Formula & System & Theory & Remark & Approximate Mo contribution to the projected density of states at the Fermi level [%] & Approximate P contribution to the projected density of states at the Fermi level [%] \\
\hline
Mo₆₅P₃₅ with an amorphous structure & liquid-quenched & r²SCAN on PBEsol geometries & a learned potential made the glass & 96 & 4 \\